Simulation summary

Ca3Ag2F8 [P2/m] was studied in r2SCAN+D3(BJ)-ATM, where its cell volume per atom equals 17.9 Å3/atom.